hexagonal GaN, Cd–Ca complex (Cd_Ga–Ca_Ga), charge -1, spin 1/2, about Cs symmetry, nucleus: Ga with 4 N at 1.94 to 1.96 Å, 3.34 Å from the atom with the most spin / DFT-HSE06 (remark: the isotropic part lacks core polarization) / isotropic ⁶⁹Ga hyperfine coupling a: -7.41 MHz / axial ⁶⁹Ga hyperfine coupling b (A∥ = a + 2b): 0.47 MHz